{"formula": "ZnTiMoO6", "sg": "R3", "xc": "r2SCANh, of the electrons alone, at long wavelengths", "n_max − n_min": 0.351, "index of refraction (n)": 2.160}
{"formula": "hexagonal BaHfSe₃(101̄0)", "sg": "P6₃/mmc", "xc": "r2SCAN+rVV10", "surface formation energy [J m-2]": 0.34}